Simulation summary

Within rev-vdW-DF2, atomic H adsorbed on Si-terminated CoSi2(111) precovered with 1.3 Co(Cp) per nm² (1.49 nm² cell) is found to have a shortest adsorbate-to-substrate H–Co bond distance of 1.61 Å and a shortest adsorbate-to-substrate H–Si bond distance of 1.74 Å. Within rev-vdW-DF2, atomic H adsorbed on Co(0001), with a full layer of H in fcc hollows (surface concentration 1.19E14 cm-2) is found to have a shortest H(adsorbate)-Co(surface) bond length of 1.73 Å.